crystal & space group & case & functional & remark & surface energy γ [J/m²] & experimental value \\
\hline
orthorhombic Ti$_{3}$IrO(001) surface & Cmcm, no. 63 & - & r2SCAN & - & 2.33 & - \\
columbite MnNb$_{2}$O$_{6}$(310) surface & - & - & r2SCAN & - & 1.01 & - \\
rhombohedral CuRu$_{3}$O$_{12}$(01$\bar{1}$2) surface & R3c, no. 161 & - & r²SCAN+U & - & 0.07 & - \\
monoclinic ordered Mg$_{0.8}$Zn$_{0.2}$O(101) surface & C2/m, no. 12 & - & r2SCAN & - & 1.04 & - \\
rhombohedral Mo$_{6}$Fe$_{7}$(20$\bar{2}$5) surface & R$\bar{3}$m, no. 166 & - & r2SCAN & - & 2.75 & - \\
monoclinic Ta$_{2}$V$_{3}$C$_{4}$(101) surface & C2/m, no. 12 & - & r2SCAN & - & 2.09 & - \\
orthorhombic Ca$_{2}$Ir$_{2}$Ge(001) surface & Immm, no. 71 & - & r2SCAN & - & 0.85 & - \\
rhombohedral BaTiO3 & R3m & (10-10) surface & r2SCAN & - & 1.00 & - \\
rhombohedral MgNi$_{4}$O$_{8}$(01$\bar{1}$5) surface & R$\bar{3}$m, no. 166 & - & r²SCAN+U & may be polar & 1.14 & - \\
Hf2Ta2Al3 & P6/mmm & (21-30) surface & r2SCAN & - & 2.27 & - \\
Mn8Ge & I4/mmm & (301) surface & r2SCAN & - & 1.52 & - \\
monoclinic PbI$_{2}$Cl$_{2}$(100) surface & C2/c, no. 15 & - & r²SCAN+rVV10 & - & 0.11 & - \\
cubic GaAs(100) surface & - & - & r2SCAN & - & 0.97 & GaAs (zinc-blende, F-43m): surface energy = 0.86 J/m² ((110) face) \\
orthorhombic Cd$_{2}$ZnSe$_{3}$(130) surface & Imm2, no. 44 & - & r²SCAN+rVV10 & - & 0.60 & - \\
tetragonal YPS$_{4}$(213) surface & I4$_{1}$/acd, no. 142 & - & r2SCAN & - & 0.31 & - \\
rhombohedral Mn$_{5}$Co$_{2}$(10$\bar{1}$7) surface & R$\bar{3}$m, no. 166 & - & r2SCAN & - & 2.04 & - \\
cubic Ta$_{6}$AlSb(201) surface & Pm$\bar{3}$, no. 200 & - & r2SCAN & - & 2.27 & - \\
orthorhombic ErNiO$_{3}$(010) surface & - & - & r2SCAN & - & 1.61 & - \\
tetragonal ZrFe$_{5}$Si$_{3}$(102) surface & P4/mmm, no. 123 & - & r2SCAN & - & 2.04 & - \\
MnFeAl & P4/nmm & (103) surface & r2SCAN & - & 1.79 & - \\
monoclinic NaSbS2 & C2/c & (010) surface & r²SCAN+rVV10 & - & 0.33 & - \\
rhombohedral Zr$_{2}$NiAl$_{3}$(02$\bar{2}$1) surface & R$\bar{3}$m, no. 166 & - & r2SCAN & - & 1.87 & - \\
tetragonal YTh$_{2}$Si$_{2}$(210) surface & P4/mbm, no. 127 & - & r2SCAN & - & 1.43 & - \\
Rb2Pb2O3 & I213 & (301) surface & r²SCAN+rVV10 & may be polar & 0.60 & - \\
TiWP2 & Imm2 & (112) surface & r2SCAN & - & 2.11 & - \\
ZrZn2Sn & P4/mmm & (001) surface & r2SCAN & - & 1.22 & - \\
CeCrN2(014) slab & #62 & - & r2SCAN & may be polar & 1.72 & - \\
cubic MgTaOs$_{2}$(210) surface & Fm$\bar{3}$m, no. 225 & - & r2SCAN & - & 2.86 & - \\
orthorhombic BeGeN$_{2}$(320) surface & Pna2$_{1}$, no. 33 & - & r2SCAN & may be polar & 2.36 & - \\
cubic TaCu$_{3}$(111) surface & Fm$\bar{3}$m, no. 225 & - & r2SCAN & - & 2.31 & - \\
monoclinic C$_{18}$H$_{10}$O$_{3}$NSF$_{5}$(011) surface & P2$_{1}$, no. 4 & - & r²SCAN+rVV10 & - & 0.12 & - \\
monoclinic BaBS$_{3}$(101) surface & P2$_{1}$/c, no. 14 & - & r2SCAN & - & 0.26 & - \\